{"compound": "a free-standing (010) film of 10 cation layers cut from β (C2/m) Ga2O3", "system": "indexed on a 12.2 × 3.0 × 5.8 Å cell, with 2 × (3 O replaced by 2 N) on each face per 69 Å² cell", "method": "r²SCAN+rVV10", "remark": "not checked against measurements; it may have no barrier to the lower form; only metastable", "effective CN in cation plane 7, counted from the surface of higher vacuum energy": 4.8, "effective CN in cation plane 8, counted from the surface of higher vacuum energy": 4.6, "effective CN in cation plane 9, counted from the surface of higher vacuum energy": 4.4, "effective CN in cation plane 10, counted from the surface of higher vacuum energy": 3.5}